Calculated properties

compound, case, theory, remark, result
H_i in a-Sn-Zn-O (Sn:Zn = 1:2), "charge +1, H bonded to an O whose neighbours are Sn at 2.07 Å, Sn at 2.14 Å, Zn at 2.40 Å, next O at 1.93 Å from the H", DFT (r2SCAN), a learned potential made the glass; this method's wavenumbers just missed their lab check, harmonic O–H bond-stretching wavenumber 3421 1/cm; R_O-H 0.982 Å; net atomic charge of H from Bader analysis 0.63 e
In-Ga-O in the amorphous phase (In:Ga at. ratio 2:1), "O atom (bonded to 3 In and 1 Ga; 3.35 Å from the defect) at interstitial H (charge -1; as a hydroxyl; nearest metals In at 2.1 Å, In at 2.4 Å, In at 2.4 Å, In at 2.7 Å and In at 2.8 Å)", LAK on r2SCAN geometries, "such values missed their lab check; a learned potential made the glass; the structure isn't a minimum in HSE06; it may ionize in a larger cell; metals trap two of the electrons, and in HSE06 such forms are almost never as stable as charge +1", ¹⁷O quadrupole coupling C_Q (eQV_zz/h) -1.81 MHz